TiMn2Pt9 (P4/mmm, #123) | r2SCAN | Vzz at the Ti nucleus: -0.48 ×10²¹ V/m² | asymmetry parameter of the electric field gradient at Ti: 0.00 | size of the Ti NMR quadrupolar coupling CQ: 2.85 MHz | highest Ti NQR frequency: 0.611 MHz | Vzz at the Mn nucleus: 0.21 ×10²¹ V/m² | asymmetry parameter of the electric field gradient at Mn: 0.00